At the DFT (LDA) level, MnNi5 (Cmmm) shows an electronic density of states near the Fermi level (within about 0.2 eV) of 1.340 states/eV per atom, a spin polarization ratio near the Fermi energy of -12.31 % and a maximum site-projected spin moment of 2.808 μB.